DFT results

compound & system & method & In 5p weight in the hole orbital created by vertical ionization [%] & In 5s weight in the hole orbital created by vertical ionization [%] & C 2p weight in the hole orbital created by vertical ionization [%] & H 1s weight in the hole orbital created by vertical ionization [%] & share of the vertical-ionization hole orbital not accounted for by the isolated atoms' occupied shells [%] & r.m.s. radius of the orbital that loses an electron on vertical ionisation [Å] \\
\hline
gaseous InMe2 & name: dimethylindium & ωB97M-V//ωB97X-D3(BJ) & 38 & 26 & 21 & 4 & 7 & 2.0 \\